Within RPBE, Ar at the Σ3 (110) twist grain boundary in bcc Mo (one solute atom per 0.84 nm²) (remark: only its sign in r2SCAN was checked against measurements) is found to have a Rice-Wang strengthening energy per solute atom (positive = strengthening, negative = embrittling), solute left at its as-cleaved site of -6.53 eV. a Si vacancy near the interface of SiO2 on Si0.75Ge0.25(001) strained to Si (2.2 Å into the Si0.75Ge0.25 from interface 1, at a site bonded to 1 Ge + 3 Si) was studied in HSE (remark: one site in one model; includes a wider rearrangement of the stack; the carrier is trapped on other atoms nearby; its rebonding leaves an atom further out short of a bond; not converged with the cell's size; this method missed its lab check), where its vertical trap level above E<sub>V</sub> of Si<sub>0.75</sub>Ge<sub>0.25</sub>, charge state 0 → -1 equals 0.95 eV, its E<sub>rel</sub> (q: 0 → -1, after the vertical transition) equals 0.16 eV, its vertical trap level above E<sub>V</sub> of Si<sub>0.75</sub>Ge<sub>0.25</sub>, charge state -1 → 0 equals 0.60 eV, its E<sub>rel</sub> (q: -1 → 0, after the vertical transition) equals 0.19 eV and its mass-weighted structural difference between the equilibrium geometries in charge states 0 and -1 equals 2.7 amu^½ Å. Within HSE, Ti on Si's site next to interstitial H in 4H-SiC (P63mc) (in its lowest form at each charge) (remark: not checked against measurements) is found to have a ΔE^f (q = +1, E<sub>F</sub> = E<sub>v</sub>, hydrostatic, ΔV/V<sub>0</sub> = -1.5%) of 202 meV, a ΔE^f (q = +1, E<sub>F</sub> = E<sub>v</sub>, hydrostatic, ΔV/V<sub>0</sub> = +1.5%) of -202 meV, an E<sub>form</sub>(ε<sub>biax</sub> = -2%) − E<sub>form</sub>(ε<sub>biax</sub> = 0), (001) plane, q = +1, E<sub>F</sub> = E<sub>V</sub> of 706 meV, an E<sub>form</sub>(ε<sub>biax</sub> = +2%) − E<sub>form</sub>(ε<sub>biax</sub> = 0), (001) plane, q = +1, E<sub>F</sub> = E<sub>V</sub> of -483 meV, a strain-induced shift in formation energy for the lowest-energy defect orientation, uniaxial stress along [100], -1% strain, q = +1, E<sub>F</sub> = E<sub>VBM</sub> of 184 meV and a strain-induced shift in formation energy for the lowest-energy defect orientation, uniaxial stress along [100], +1% strain, q = +1, E<sub>F</sub> = E<sub>VBM</sub> of -87 meV. the reaction Co(CH2CHCH2)(CO)3* → Co(CO)3* + CH2CHCH2* on Si-terminated CoSi2(111) precovered with 2.7 N(CH3)2 per nm² (1.49 nm² cell) was studied in harmonic transition-state theory on RPBE//rev-vdW-DF2 (remark: the path may rise further; a lower path may have been missed; only an estimate, as no saddle converged; may be too fast, as any rise to the separated fragments isn't counted; the reactant is unbound in this method, so this means little), where its log10 of the rate constant of the forward reaction in s⁻¹ at 200 °C equals -1.2, its log10 of the rate constant of the forward reaction in s⁻¹ at 300 °C equals 1.3 and its log10 of the rate constant of the forward reaction in s⁻¹ at 400 °C equals 3.0. the aqueous cleavage of the Sn-O bond of SnF3-OSi(OH)3 (a cluster model of a silicate of Sn) by HF with H3O⁺ (3 further explicit waters, etchant at 1 mol/L, its parts already together, a path on which the metal first binds the new group) was studied in LC-ωPBE-D3(BJ)/SMD//B3LYP-D4 (remark: this method missed its lab check; includes the metal's uptake of water; the metal may hold too few waters; forms with a further bridge, which can be much lower, were left out), where its ΔG<sub>RC</sub> relative to isolated reactants (T = 25 °C) equals -76.2 kJ mol⁻¹, its G<sub>rel</sub> of the Sn–F bond-forming, H-transfer transition state TS1 (25 °C, zero at separated reactants) equals -36.1 kJ mol⁻¹, its Gibbs energy change at 25 °C from the separated reactants to the first intermediate (bond uncleaved, metal bearing a new group other than water) equals -95.8 kJ mol⁻¹, its ΔG of the second intermediate vs. separated reactants (bond intact, new ligand other than H2O on the metal, 25 °C) equals -89.1 kJ mol⁻¹, its Gibbs free energy of TS3 (Sn-O bond cleavage) relative to the separated reactants at 25 °C equals -56.9 kJ mol⁻¹ and its Gibbs free energy of the product complex relative to the separated reactants at 25 °C equals -101.3 kJ mol⁻¹. an O vacancy with added F near the interface of amorphous La2O3 on amorphous SiO2 (3.1 Å into the amorphous La2O3 from interface 1) was studied in HSE (remark: one site in one model; a lower electronic state wasn't relaxed; not checked against measurements), where its F binding energy at fixed charge state q = -1 (free-atom reference, positive = bound) equals 6.95 eV and its binding energy E<sub>b</sub> referenced to an isolated F atom, positive for a bound state, for the Fermi level at the conduction band minimum of amorphous La<sub>2</sub>O<sub>3</sub> equals 6.95 eV. Within RPBE + Boltzmann transport, Lu2Au2In (P4/mbm) (remark: the same calculation in r2SCAN missed its lab check; the phonons aren't converged; the lattice has imaginary phonons at 295 K in one or more functionals) is found to have a ρ<sub>a</sub>(295 K), phonon-limited of 54.5 μΩ·cm, a ρ<sub>c</sub>(295 K), phonon-limited of 23.4 μΩ·cm and a ρ<sub>ph</sub>,avg at 295 K (average over directions) of 37.8 μΩ·cm. Within rev-vdW-DF2, an ordered monolayer of the thiol C12H10S (R-SH → RS* + H*, R = biphenyl-4-yl, H* on a surface anion) on wurtzite ZnO, clean (10-10) surface (areal density 2.98 nm⁻², 1-molecule supercell) (remark: this kind of calculation missed its lab check) is found to have a d<sub>SAM</sub> (top uncoated-surface atom to top adsorbate atom, excl. H) of 7.4 angstrom. gas-phase ligand exchange between MoBr<sub>4</sub> and SiCl<sub>4</sub> to form MoBr<sub>3</sub>Cl and SiBrCl<sub>3</sub> was studied in ωB97M-V//ωB97X-D3(BJ), where its Eckart tunnelling factor κ at 100 °C for the highest TS equals 1, its Eckart tunnelling factor κ at 200 °C for the highest TS equals 1, its Eckart tunnelling factor κ at 300 °C for the highest TS equals 1 and its Eckart tunnelling factor κ at 400 °C for the highest TS equals 1. Within r2SCAN+rVV10, the reaction Si-N + H2S → Si-SH + H-N of one molecule with one Si-N bond in amorphous phase of Si<sub>2</sub>N<sub>2</sub>O (for one 1.87 Å Si–N bond giving a low transition state and a low product, where the attacked Si has 1 O and 3 N nearest neighbours and the leaving N has 3 Si at 89° and 153° to the bond) (remark: a learned potential made the glass) is found to have a zero-point vibrational energy correction for the pre-reactive complex with respect to the separated molecule and glass of 0.12 eV and a ΔE<sub>ZPE</sub> for the reaction (starting from the free gas and the empty glass) of 0.21 eV. Within r2SCAN ΔSCF on r2SCAN+rVV10 geometries, a C atom (in C11H10Co2O5; bonded to O and Co; C-O 1.14 Å, C-Co 1.72 Å) of the adsorbed product of the step CCTBA → CO* + C11H10Co2O5* (CCTBA dissociates at its Co-C bond) on clean Pt(111) surface (adsorbate coverage of 0.94 per nm²) (remark: not checked against measurements; the program warned about the relaxation's electronic state; the product may have lower forms) is found to have a core-level C 1s binding-energy shift (relative to C bonded to O and Co in gaseous CCTBA, a mean over 6 such atoms, after adding the adsorbate-free surface's work function) of -1.26 eV, an initial-state part of the C 1s shift (relative to C bonded to O and Co in gaseous CCTBA, a mean over 6 such atoms, after adding the adsorbate-free surface's work function) of 1.00 eV and a final-state (screening) part of the C 1s shift (relative to C bonded to O and Co in gaseous CCTBA, a mean over 6 such atoms, after adding the adsorbate-free surface's work function) of -2.26 eV. Within r²SCAN, a defect pair of Pt at a substitutional site and an interstitial F atom (Pt<sub>Si</sub>–F<sub>i</sub>) in diamond cubic Si (total magnetic moment 0 μB for q = +1 and 1 μB for q = 0, metastable configuration at q = 0) (remark: it has rearranged away from the named sites; such values missed their lab check) is found to have a lattice relaxation energy in charge state +1, starting from the relaxed structure of charge state 0 of 0.07 eV, a Huang–Rhys factor for lattice relaxation after the charge-state change 0 → +1, evaluated in charge state +1 of 4.5, a 1D effective phonon energy ħΩ, charge +1, +1/0 CCD of 15 meV, a lattice relaxation energy in charge state 0, starting from the relaxed structure of charge state +1 of 0.03 eV, a Huang–Rhys factor for lattice relaxation after the charge-state change +1 → 0, evaluated in charge state 0 of 2.5 and a 1D effective phonon energy ħΩ, charge 0, +1/0 CCD of 13 meV. The reaction O-TiBr3* + H2O → O-TiBr2(OH)* + HBr (co-reactant's ligand exchange; following O-H* + TiBr4 → O-TiBr3* + HBr; the grafted Ti is bonded to one O of the surface) on α-cristobalite SiO2(101) with 4.9 single silanols per nm² (1.63 nm² cell) was studied in r2SCAN+rVV10, where its top of the slab's occupied states referenced to vacuum after the step once any gaseous product has left equals -7.92 eV, its E<sub>LUMO</sub> − E<sub>vac</sub> of the slab after reaction, with any gaseous byproduct removed equals -3.97 eV and its outward dipole of the supercell after the reaction and removal of any gaseous by-product, minus that of the pre-reaction surface equals -0.12 e Å. Within r²SCAN, a defect pair of a Si-for-Hf substitution and a Ta-for-Hf substitution (Si<sub>Hf</sub>–Ta<sub>Hf</sub>) in ordered Hf<sub>0.5</sub>Zr<sub>0.5</sub>O<sub>2</sub> (Pc) (polar orthorhombic phase, Hf and Zr in alternate (001) planes, charge +1, atom: Ta with 7 O at 1.91 to 2.29 Å, part of the defect) is found to have a ground-state Bader charge of Ta of 2.95 e. Within optB86b-vdW on r2SCAN geometries, an interstitial Pd atom (Pd<sub>i</sub>) in NbN (P-6m2) (remark: not checked against measurements) is found to have a heat of solution of Pd from bulk palladium of 11.00 eV. Within PBEsol ΔSCF on r2SCAN+rVV10 geometries, an F atom (in BF2; bonded to B) of reacted BF3 (split into BF2 (on Hf and O) and F (on Hf)) on bare monoclinic HfO2(001) (coverage 0.95 per nm²) (remark: not checked against measurements; the surface is metastable, as it has a lower form; other products may be lower) is found to have a F 1s binding energy minus that of F bonded to B in gaseous BF<sub>3</sub> of -3.50 eV.